Calculated properties

* cobalt at the Σ5 [001](210) symmetrical tilt grain boundary in fcc copper, replacing Cu, 3.5 solute atoms per nm²: LDA + Landauer transport (remark: the same calculation in r2SCAN missed its lab check on pure metals' clean boundaries; the solute hardly binds there; the solute's site lies off the boundary plane; the functionals differ widely on the added resistance; what a magnetic solute adds depends strongly on the functional) RA_↑ 0.355 fΩ m², spin-down specific resistance 1.38 fΩ m²
* Co at the symmetric tilt GB in hcp Ru with boundary plane (10-12) and tilt axis [1-210], replacing Ru, 1.46 solute atoms per nm²: PBEsol + Landauer transport (remark: the same calculation in r2SCAN missed its lab check on pure metals' clean boundaries; what a magnetic solute adds depends strongly on the functional; the functionals differ on the solute's moment; may not be converged; its magnetic state is unsure) RA_↑ 1.05 fΩ m², spin-down specific resistance 1.05 fΩ m²
* Σ3 [1-10] asymmetric tilt grain boundary joining (552) and (112) grain faces in CsCl-type RuAl: r2SCAN + Landauer transport (remark: this method missed its lab check on pure metals' clean boundaries) RA_↑ 3.30 fΩ m², spin-down specific resistance 3.16 fΩ m²
* Co at the Σ5 (001) twist grain boundary in fcc Rh, substituting for Rh, 2.77 solute atoms per nm²: LDA + Landauer transport (remark: the same calculation in r2SCAN missed its lab check on pure metals' clean boundaries; what a magnetic solute adds depends strongly on the functional; may not be converged) RA_↑ 0.970 fΩ m², spin-down specific resistance 0.882 fΩ m²
* Σ3 (111) symmetric tilt grain boundary about the [1-10] axis in CsCl-type NiAl, with Mn substituting for Ni, 7.04 at/nm² of solute: PBEsol + Landauer transport (remark: the same calculation in r2SCAN missed its lab check on pure metals' clean boundaries; what a magnetic solute adds depends strongly on the functional; may not be converged) RA_↑ 1.59 fΩ m², spin-down specific resistance 3.75 fΩ m²
* Mn at the Σ3 (112)[1-10] symmetric tilt grain boundary (coherent twin) in bcc Mo, substituting for Mo, 1.37 solute atoms per nm²: LDA + Landauer transport (remark: the same calculation in r2SCAN missed its lab check on pure metals' clean boundaries; the functionals differ widely on the added resistance; what a magnetic solute adds depends strongly on the functional; the functionals differ on the solute's moment; may not be converged) RA_↑ 1.37 fΩ m², spin-down specific resistance 1.28 fΩ m²